Calculated properties

- beta-Ga2O3, O self-interstitial, M_tot = 0 μ_B at q = 0, M_tot = 1 μ_B at q = -1, metastable state at q = 0: HISS (remark: a lower electronic state was found; one charge is never the lowest (negative U); such values missed their lab check) optical ionization energy (vertical) for electron detrapping from charge -1 4.42 eV